1. cubic carbon bisulfide in Pa-3, No. 205: SOGGA11-X calculated Eg (direct) 6.187 eV
2. tetragonal RhCo2Ir2Al5 in P4/mmm, No. 123: HSE06 (remark: doubtful) stiffness matrix element C44 133.9 GPa, ν (Hill average) 0.229, longitudinal sound speed in the polycrystalline material 6.098 km/s, transverse wave speed cT in a polycrystalline solid 3.615 km/s, Debye temperature ΘD from the average sound velocity 510.6 K
3. LaScP2 in R-3m: PBEsol+SOC calculated band gap 0.00 eV
4. monoclinic Ag2CdSnSe2Te2 in C2, No. 5: r2SCAN Debye temperature ΘD from the average sound velocity 161.2 K
5. orthorhombic LaAuZn2Si in Imm2, No. 44, +2.4% uniaxial strain along [100], other dimensions held: PBEsol average DOS within approximately ±0.2 eV of the Fermi level 0.365 states/eV per atom, strain energy Es 5.038 meV/atom, uniaxial stress (tension positive) 3.596 GPa
6. trigonal AlIn5P6 in P31m, No. 157: PBEsol stiffness matrix element C13 38.10 GPa, stiffness matrix element C33 137.7 GPa, stiffness matrix element C44 27.79 GPa, ν (Hill average) 0.292, empirical-model Hv 5.080 GPa, longitudinal sound speed in the polycrystalline material 5.072 km/s
7. HgCd2SSe2 in Imm2: HSE06 volume 27.9 A^3/atom
8. hexagonal Zr4GaSiC2 in P-6m2, No. 187, +1.2% biaxial strain in the (10-10) plane: PBEsol volume 16.5 A^3/atom
9. trigonal Ge3S2Te4 in P3m1, No. 156, +0.5% biaxial strain in the (0001) plane: rev-vdW-DF2 volume 25.1 A^3/atom
10. tetragonal MnPd2Ga in I4/mmm, No. 139: v2-sregTM average DOS within approximately ±0.2 eV of the Fermi level 0.324 states/eV per atom, average Fermi velocity 5.818 10⁵ m/s, spin polarization P close to the Fermi level -10.73 %, maximum site-projected spin moment 3.747 Bohr magnetons
11. rhombohedral Cd4SnS2Se3 in R-3m, No. 166: LAK average DOS within approximately ±0.2 eV of the Fermi level 0.091 states/eV per atom
12. cubic PbH4 in I-43m, No. 217: rev-vdW-DF2 formation energy from the elements 0.52 eV atom⁻¹
13. cubic SrSnSe3 in Pm-3m, No. 221: PBEsol+SOC average DOS within approximately ±0.2 eV of the Fermi level 0.510 states/eV per atom
14. rhombohedral Nb3W3Ga2 in R32, No. 155, +0.5% biaxial strain in the (11-20) plane: PBEsol average DOS within approximately ±0.2 eV of the Fermi level 1.019 states/eV per atom, strain energy Es 0.768 meV/atom, mean in-plane stress σ∥ (positive = tensile) 1.535 GPa
15. tetragonal ScPb2TaO6 in P4/mmm, No. 123: HSE06 calculated band gap 3.11 eV
16. trigonal LaNiO6I in P312, No. 149: r2SCAN+rVV10 maximum site-projected spin moment 1.673 Bohr magnetons
17. D03 trimanganese silicide: PBEsol (remark: doubtful) net magnetization 0.27 Bohr magnetons per atom
18. orthorhombic TlKS in Pnma, No. 62: LDA (remark: doubtful: it relaxed to a cell whose proportions differ from the given one's by over 8%) formation energy from the elements -0.79 eV atom⁻¹
19. ZrAu5Ag2 in I4/mmm: MACE-MPA-0 (machine-learned potential) formation energy from the elements -0.21 eV atom⁻¹
20. trigonal Ti2ZrSeTe5 in P3m1, No. 156: HSE06+D3(BJ) calculated band gap 0.00 eV
21. orthorhombic ScTaRu in Pmmm, No. 47: PET-OMat-S (machine-learned potential) lowest optical-branch frequency at the BZ center (negative for an imaginary mode) 75.20 1/cm
22. orthorhombic oxygen difluoride in Pnma, No. 62, at 4 GPa: LDA (remark: doubtful) harmonic average of the effective mass of holes over crystal directions 3.449 mₑ
23. eta2-AlCu, +0.75% biaxial strain in the (001) plane: LDA calculated band gap 0.00 eV [observed: unstrained AlCu (C2/m): band gap = 0 eV (metallic, no gap)]
24. tetragonal Co4Pt5 in I4/mmm, No. 139: LDA net magnetization 0.95 Bohr magnetons per atom